Simulation summary

- amorphous SiO2 with 4.1 OH/nm², band of the symmetric Si-O stretch of O bonded to two Si (mixed with the Si-C stretch of CH2 bonded to C and Si; the lower in wavenumber of 2 such; one mode per cell) at the reacting site after the step O-H* + O-Si(nPr)Cl2* → (O)2Si(nPr)Cl* + HCl (earlier: Si(nPr)Cl3 binds at O-H and loses Cl as HCl), 1.5 nm² surface cell: PBEsol (remark: not checked against measurements; one small patch, and a learned potential made the glass; the product may have lower forms; less sure, as it couples to atoms that were held) infrared intensity (per cell, field normal to the surface) 2.5 km/mol